- LaSb3Te6 [No. 11], Zr(La) center, Δμ at the growth limit of lowest defect ΔHf: r2SCAN+rVV10 with HSE06 band edges formation energy (EF = Eg/2) 0.68 eV